r2SCAN+rVV10 run on Mg3MnTe4 (P-4m2), neutral Te vacancy, site 2g at 0 0.5 0.13, Te-rich finished: E_f = 3.90 eV
HSE06 hybrid DFT run on InF3 (R-3c), Mg on In's site (remark: further charges may be stable) finished: (0/-) charge transition level above the VBM = 1.16 eV, (0/-) charge transition level below the CBM = 5.29 eV